First-principles data

breaking of the Ga-P bond in a cluster model of GaP, Ga(OH)2(H2O)-PH2, on reaction with H3PO4 in the aqueous phase, 4 further explicit waters, etchant at 1 mol/L, a path on which the metal first binds the new group / ωB97M-V/SMD//B3LYP-D4 (remark: this method missed its lab check; in ωB97M-V/SMD it lies below a neighboring minimum, so is no barrier from that side; includes the metal's uptake of water; the metal may hold too few waters) / Gibbs free energy of TS3 (Ga-P bond cleavage) relative to the separated reactants at 25 °C -22.6 kJ/mol